When HfCl4 adsorbed on α-cristobalite SiO2(101) with 2.4 OSiMe3 and 2.4 OH per nm² (coverage 0.61 per nm², intact) is calculated with ωB97M-V//r2SCAN+rVV10 (remark: not checked against measurements; distant slab atoms move, so it may depend on the cell's size; one of several forms of this termination), the E_ads (negative for stable adsorption) is -1.15 eV.
We ran r2SCAN+rVV10//rev-vdW-DF2 on Ni(CO)4 adsorbed on Ni-terminated δ-Ni2Si(100) (axes b < a < c) (remark: the same calculation in rev-vdW-DF2 missed its lab check; some starts fell apart, so it may be short-lived) and found that its adsorption energy (negative values indicate binding) is -2.21 eV and its ΔE_form (ref. Ni(s), CH4(g), H2O(g), H2(g)) is 7.11 eV.
We ran optB88-vdW//rev-vdW-DF2 on F adatom on Mo(110) already carrying 14.3 Si atoms/nm² (surface cell area 1.12 nm²) (remark: the same calculation in rev-vdW-DF2 missed its lab check on clean surfaces) and found that its adsorption energy (negative values indicate binding) is -5.11 eV and its adsorption energy relative to that on the clean surface (positive = destabilized) is 0.06 eV.
We ran vdW-DF2 on PhSH adsorbed on bare β-Mo2N(001) (molecular adsorption, coverage 0.69 nm⁻²) (remark: the same calculation in r2SCAN+rVV10 missed its lab check; the surface is metastable, as it has a lower form; at best metastable, as a reacted form is lower in r2SCAN+rVV10) and found that its E_ads (negative for stable adsorption) is -1.27 eV.
We ran vdW-DF2 on CHF3 adsorbed on the clean Cu(111) surface (molecular adsorption, coverage 1.14 nm⁻²) (remark: the same calculation in r2SCAN+rVV10 missed its lab check) and found that its E_ads (negative for stable adsorption) is -0.17 eV.
We ran RPA@PBEsol//r2SCAN+rVV10 on EtSH adsorbed on TiN(111), with a full layer of NH in the places of the next N (molecular adsorption, coverage 1.08 nm⁻²) (remark: not checked against measurements; an idealized termination) and found that its E_ads (negative for stable adsorption) is -0.32 eV.
We ran rev-vdW-DF2 on Al(C2H5)Cl2 on Al-terminated γ-TiAl(110) (remark: this method missed its lab check) and found that its adsorption energy (negative values indicate binding) is -1.80 eV and its ΔE_form (ref. Al(s), CH4(g), HCl(g), H2(g)) is -2.56 eV.
We ran r2SCAN+rVV10//rev-vdW-DF2 on Ru(acac)2(CO)2 adsorbed on Ru(0001) precovered with 7.5 H per nm² (1.59 nm² cell, acac: acetylacetonate) (remark: the same calculation in rev-vdW-DF2 missed its lab check on clean surfaces) and found that its adsorption energy (negative values indicate binding) is -3.23 eV and its adsorption energy relative to that on the clean surface (positive = destabilized) is 0.47 eV.
When pyridine adsorbed on bare β-Si3N4(0001) (molecular adsorption, coverage 0.67 nm⁻²) is calculated with RPBE-D3//r2SCAN+rVV10 (remark: not checked against measurements; the surface is metastable, as it has a lower form), the E_ads (negative for stable adsorption) is -3.94 eV.
When InMe3 adsorbed on bare Si(100), with buckled dimers (p(2×2)) (molecular adsorption, coverage 0.85 nm⁻²) is calculated with RPBE-D3//r2SCAN+rVV10 (remark: the same calculation in r2SCAN+rVV10 missed its lab check; at best metastable, as a reacted form is lower in r2SCAN+rVV10), the E_ads (negative for stable adsorption) is -0.46 eV.
We ran HSE06-D3//r2SCAN+rVV10 on SiH3Cl on amorphous Al2O3 with 7.2 OH/nm² (molecular adsorption, coverage 0.90 nm⁻²) (remark: not checked against measurements; one small patch, and a learned potential made the glass; the surface is metastable, as it has a lower form; a bond of the surface opens) and found that its E_ads (negative for stable adsorption) is -1.18 eV.
When Si2Cl6 on the Si-terminated (021) facet of TiSi2 in the C49 structure (axis convention a < c < b) is calculated with r2SCAN+rVV10//rev-vdW-DF2 (remark: the same calculation in rev-vdW-DF2 missed its lab check), the adsorption energy (negative values indicate binding) is -0.49 eV and the formation energy (gas-phase references: HCl, SiH4, H2) is -5.41 eV.
When Ir(acac)(CO)2 adsorbed on Ir(111) precovered with 2.5 acac per nm² (1.61 nm² cell, acac: acetylacetonate) is calculated with optB88-vdW//rev-vdW-DF2 (remark: the same calculation in rev-vdW-DF2 missed its lab check on clean surfaces), the adsorption energy (negative values indicate binding) is -1.68 eV and the adsorption energy relative to that on the clean surface (positive = destabilized) is 1.31 eV.
When AlMe3 adsorbed on bare amorphous InGaZnO4 (molecular adsorption, coverage 0.86 nm⁻²) is calculated with HSE06-D3//r2SCAN+rVV10 (remark: not checked against measurements; one small patch, and a learned potential made the glass; counts from the monomer, though the vapour can be largely dimers; at best metastable, as a reacted form is lower in r2SCAN+rVV10), the E_ads (negative for stable adsorption) is -2.44 eV.
We ran RPBE//rev-vdW-DF2 on AlH3(N(CH3)3) adsorbed on Al/Co-terminated CoAl(110) (remark: the same calculation in rev-vdW-DF2 missed its lab check) and found that its adsorption energy (negative values indicate binding) is -2.48 eV and its ΔE_form (ref. Al(s), CH4(g), NH3(g), H2(g)) is 0.90 eV.
When SiMe3(OMe) adsorbed on bare Cu2O(111) (molecular adsorption, coverage 0.81 nm⁻²) is calculated with HSE06-D3//r2SCAN+rVV10 (remark: not checked against measurements), the E_ads (negative for stable adsorption) is -1.38 eV.
We ran rev-vdW-DF2 on SiFI3 adsorbed on the (110) facet of Mo3Si with Si as the terminating layer (remark: this method missed its lab check; some starts fell apart, so it may be short-lived) and found that its adsorption energy (negative values indicate binding) is -2.36 eV and its E_f (vs. HF(g), SiH4(g), HI(g), H2(g)) is -5.53 eV.
When F2 on F-terminated monoclinic ZrO2(-111), 18.0 F per nm² (molecular adsorption, coverage 0.75 nm⁻²) is calculated with rev-vdW-DF2//r2SCAN+rVV10 (remark: not checked against measurements; the surface is metastable, as it has a lower form; at best metastable, as a reacted form is lower in r2SCAN+rVV10), the E_ads (negative for stable adsorption) is -0.12 eV.
When N(CH3)3 adsorbed on Al-terminated θ-CuAl2(001) is calculated with RPBE//rev-vdW-DF2 (remark: the same calculation in rev-vdW-DF2 missed its lab check), the adsorption energy (negative values indicate binding) is -0.21 eV and the formation energy (gas-phase references: CH4, NH3, H2) is 2.95 eV.
We ran rev-vdW-DF2 on CH3CH2CH2N(CH3)CH3 on Ni/Si-terminated NiSi(111) (remark: this method missed its lab check) and found that its adsorption energy (negative values indicate binding) is -1.45 eV and its formation energy (gas-phase references: CH4, NH3, H2) is 2.39 eV.
When atomic F adsorbed on aminated monoclinic HfO2(001), with 3.8 bridging NH2 and 3.8 bridging OH per nm² (coverage of 0.95 nm⁻²) is calculated with rev-vdW-DF2//r2SCAN+rVV10 (remark: not checked against measurements; the surface is metastable, as it has a lower form; a bond of the surface opens), the E_ads (negative for stable adsorption) is -3.33 eV and the E_ads (vs. ½ F2) is -2.15 eV.
We ran rev-vdW-DF2 on CH3I on Al/Sc-terminated Al3Sc(111) (remark: this method missed its lab check) and found that its adsorption energy (negative values indicate binding) is -0.78 eV and its formation energy (gas-phase references: CH4, HI, H2) is -0.12 eV.
We ran rev-vdW-DF2 on I2 adsorbed on Si-terminated TaSi2(10-12) (remark: this method missed its lab check) and found that its adsorption energy (negative values indicate binding) is -0.74 eV and its energy of formation from HI(g) and H2(g) is -0.72 eV.
When Ti(NMe2)4 adsorbed on bare cubic TaN(100), distorted (molecular adsorption, coverage 0.65 nm⁻²) is calculated with rev-vdW-DF2 (remark: the same calculation in r2SCAN+rVV10 missed its lab check; partly dissociated, with a bond stretched by over 18%; the thin slab distorts; the surface is metastable, as it has a lower form), the E_ads (negative for stable adsorption) is -3.33 eV.
We ran ωB97M-V//r2SCAN+rVV10 on SiMe3(NMe2) adsorbed on bare anatase TiO2(101) (molecular adsorption, coverage 0.86 nm⁻²) (remark: not checked against measurements) and found that its E_ads (negative for stable adsorption) is -1.32 eV.
We ran HSE06-D3//r2SCAN+rVV10 on In(acac)3 adsorbed on fluorinated bixbyite In2O3(111), with 10.1 F per nm² (molecular adsorption, coverage 0.56 nm⁻²) (remark: not checked against measurements; partly dissociated, with a bond stretched by over 18%; one of several forms of this termination) and found that its E_ads (negative for stable adsorption) is -2.36 eV.
When HfCl4 adsorbed on bare ZrN(100) (coverage 0.73 per nm², intact) is calculated with r2SCAN+rVV10 (remark: this method missed its lab check), the E_ads (negative for stable adsorption) is -4.91 eV.
When SiH2(NHtBu)2 adsorbed on Ge(100)-(2×1), with one Cl on each dimer atom (molecular adsorption, coverage 0.39 nm⁻²) is calculated with rev-vdW-DF2//r2SCAN+rVV10 (remark: not checked against measurements), the E_ads (negative for stable adsorption) is -0.45 eV.
When HCN on Si/Ti-terminated Ti5Si3(0001) is calculated with RPBE//rev-vdW-DF2 (remark: the same calculation in rev-vdW-DF2 missed its lab check; its magnetic state may differ from rev-vdW-DF2's; the program warned about an electronic state), the adsorption energy (negative values indicate binding) is -3.23 eV and the formation energy (gas-phase references: CH4, NH3, H2) is -0.03 eV.
When AlMe2Cl adsorbed on AlN(0001), with OH on three in four of the top Al atoms and H2O on the rest (molecular adsorption, coverage 1.00 nm⁻²) is calculated with RPBE-D3//r2SCAN+rVV10 (remark: not checked against measurements; the slab has an unscreened polarization field; counts from the monomer, though the vapour can be largely dimers; the surface is metastable, as it has a lower form), the E_ads (negative for stable adsorption) is -1.37 eV.
We ran ωB97M-V//r2SCAN+rVV10 on CF2 on the clean bixbyite Y2O3(111) surface (molecular adsorption, coverage 0.52 nm⁻²) (remark: not checked against measurements; at best metastable, as a reacted form is lower in r2SCAN+rVV10) and found that its E_ads (negative for stable adsorption) is -2.14 eV.